Computed values

compound; symmetry; system; functional; remark; gallium-69 contact hyperfine constant [MHz]; axial hyperfine coupling constant b of ⁶⁹Ga (with A∥ = a + 2b) [MHz]
wurtzite GaN; P63mc; magnesium substituting for gallium paired with iron substituting for gallium (Mg(Ga)–Fe(Ga)), charge -1, spin 5/2, about Cs symmetry, nucleus: Ga with 4 N at 1.94 to 1.95 Å, 3.18 Å from the atom with the most spin; HSE; the isotropic part lacks core polarization; 6.45; 0.91
beta-Ga2O3; -; vanadium substituting for gallium, charge +1, spin 1/2, on the Ga site with 6 O at a mean 2.00 Å, about Cs symmetry, nucleus: Ga with 4 O at 1.83 to 1.88 Å, 3.47 Å from the atom with the most spin, mean of 2 alike; r²SCAN on HSE06 geometries; "the isotropic part lacks core polarization; in a test radical the isotropic part was over 25% off the all-electron value"; 6.68; 0.63